Simulation summary

Formula, System, Theory, Remark, Result
"amorphous MoO3 with 4.1 OH per nm² (a model of molybdenum's native oxide), carrying the product of Ru(dmbd)(CO)3 → Ru(dmbd)(CO)2* + CO", "reaction Ru(dmbd)(CO)2* + H2 → RuH(CO)2(dmbd·H)*, supercell area 1.46 nm², p_gas = 10 Pa", transition-state theory on HSE06-D3(BJ)//r²SCAN+rVV10, "not checked against measurements; from a constrained structure, not a true saddle; its electronic state is in doubt; one patch of a glass that a learned potential made; the precursor's own reaction is doubtful; the product can fall back, so it assumes a further step that takes 1 s; with estimated vibrations", "log10(r_net / s⁻¹) per site at 150 °C, competing reactions neglected -10.0; log10(r_net / s⁻¹) per site at 250 °C, competing reactions neglected -10.1; log10(r_net / s⁻¹) per site at 350 °C, competing reactions neglected -10.2; log10(r_net / s⁻¹) per site at 450 °C, competing reactions neglected -10.3"
a-Si3N4 slab terminated by NH2 (4.3 nm⁻²) and NH (4.3 nm⁻²), "HfCl4 adsorbed on a full inhibitor layer of octylphosphonic acid (bound by OctPO3H2 + NH2* → PC8H18O3* + NH3; 4.3 per nm²), less one molecule per cell,, supercell area 1.16 nm², p_gas = 10 Pa", transition-state theory on ωB97M-V//r²SCAN+rVV10, not checked against measurements; one patch of a glass that a learned potential made; the reference layer relaxed to a lower form; the slab has a lower form; with estimated vibrations, "log10 of the equilibrium fractional coverage by the intact molecule at 250 °C, ignoring reactions -9.4"